(CH3)2NNH2* dissociation to CH3N(CH2)NH2* + H* on CO/Rh(111) with 9.9 CO species/nm², A = 1.01 nm² / RPBE//rev-vdW-DF2 (remark: the layer rearranges into a higher form than its reference, and a lower one may exist; any barrier to entering the layer is left out) / saddle-point energy with respect to the gaseous reactant 1.46 eV
dissociation of adsorbed CH$_3$CH$_2$OH into CH$_2$CH$_2$OH* and H* on Ru(0001) bearing 1.3 1,5-cyclooctadiene per nm², 1.59 nm² cell, cod: 1,5-cyclooctadiene / r2SCAN+rVV10//rev-vdW-DF2 (remark: the same calculation in rev-vdW-DF2 missed its lab check on clean surfaces' barriers; any barrier to entering the layer is left out) / saddle-point energy with respect to the gaseous reactant -0.18 eV
the reaction (CH3)2NNH2* → N(CH3)2* + NH2* on Mo(110) precovered with 2.7 CH2CHCH2 per nm², 1.12 nm² cell / optB88-vdW//rev-vdW-DF2 (remark: the same calculation in rev-vdW-DF2 missed its lab check on clean surfaces' barriers; the layer rearranges into a higher form than its reference, and a lower one may exist; any barrier to entering the layer is left out) / saddle-point energy with respect to the gaseous reactant -0.82 eV